DFT results

B3LYP-D4/C-PCM predicts that the intermediate formed during Si–O scission of the SiO2 model cluster Si(OSiH3)(OH)2-OSiH3 by aqueous H3PO4 (no further explicit waters, etchant at 1 mol/L, associative path; at this point: adduct) has a Si–O_LG distance (LG: leaving group) of 2.018 Å.

RPBE gives F at the Cu(001)/TiN(001) coincidence interface (area per solute 0.83 nm², supercell with 13:9 surface cells, rotation angle 33.7°, in-plane strains in TiN of 1.5% and 1.5%) (remark: not checked against measurements; an idealized interface, with no sites tried inside the TiN) a segregation energy at the most stable site, relative to a substitutional site in bulk Cu (negative = favorable segregation) of -1.97 eV.

r²SCAN+rVV10 gives In adatom on freestanding pristine 1H-WSe2 monolayer, biaxially stretched by 6% (at the top of the penetration barrier) a normal distance to the central plane of the 2D layer of 2.04 Å, a Bader charge on the In atom of 0.72 e, a Hirshfeld magnetic moment of In of 0.18 μ_B, a spin moment of the whole cell (N↑ − N↓) of 1 μ_B, a minimum In–Se separation of 2.56 Å and a minimum In–W separation of 3.04 Å.

DFT (r2SCAN) gives a substrate-free layer, 1.24 nm thick, parallel to the (111) plane of orthorhombic titanium disilicide (TiSi2) [Fddd] (axes labelled so that a is shortest and c longest, 20-layer slab, both surfaces Si-terminated, cut plane 0.28 Å above the next Si layer, 4.4 N atoms/nm² in an ordered overlayer on the upper surface) an optimized spacing between layers 1 and 2, counted from the top surface of 0.614 Å, an optimized spacing between layers 2 and 3, counted from the top surface of 1.042 Å and an optimized spacing between layers 3 and 4, counted from the top surface of 0.129 Å.